DFT results

DD-PBE0 on HSE06 geometries gives B on Si's site next to a vacancy of C in 4H-SiC in P63mc (4H polytype, charge 0, spin 1/2, on the hexagonal site of C and the quasi-cubic site of Si, about Cs symmetry, nucleus: Si with 3 C at 1.88 Å, with the most spin) (remark: the isotropic part lacks core polarization) an A_iso(²⁹Si) of -372 MHz and a ²⁹Si anisotropic hyperfine parameter b (with A∥ = a + 2b) of -49.6 MHz.